Simulation summary

At the r²SCAN+rVV10 level, the band of the symmetric N-H stretch of weakly hydrogen-bonded NH2 bonded to Al and Hf (one mode per cell) at the reacting site after the step N-H* + Hf(NMe2)4 → N-Hf(NMe2)3* + HNMe2 on saturated AlN(10-10) with one Al–NH$_{2}$ bond per topmost Al and one N–H bond per topmost N (cell area 0.9 nm²) (remark: noisy force constants; the product may have lower forms) shows a Cartesian force constant of the bonded pair projected onto the bond axis of 38.1 eV/Å².